Simulation summary

Crystal & System & Functional & Remark & Highest optical phonon frequency at Γ [1/cm] \\
\hline
MoSi2-type Au$_2$Al & (001) biaxial strain, ε = +0.5% & HSE12 & without LO-TO splitting & 189 \\